crystal, symmetry, method, result
CdTe (cadmium telluride), "P63/m, No. 176", r²SCAN+rVV10, elastic constant C11 37.3 GPa; elastic constant C12 23.8 GPa; elastic constant C13 25.6 GPa; elastic constant C33 47.9 GPa; elastic constant C44 5.3 GPa
La3Pt4Zn4 intermetallic, "Immm, No. 71", r2SCAN, elastic constant C11 150 GPa; elastic constant C12 101 GPa; elastic constant C13 73.3 GPa; elastic constant C22 123 GPa; elastic constant C23 71.3 GPa; elastic constant C33 158 GPa